Computed values

silicon, pair made of a substitutional indium atom and a substitutional gold atom (InSi–AuSi), total spin moment of 2 μB in the 0 charge state and 1 μB in the -1 charge state; HISS + one-dimensional multiphonon theory with HSE06 coupling (remark: the spin is unsure; from an extrapolated curve; other routes probably dominate; such values missed their lab check badly, and real capture can be far faster); direct multiphonon capture cross-section at 300 K (electron capture at charge 0) 2.6e-21 cm²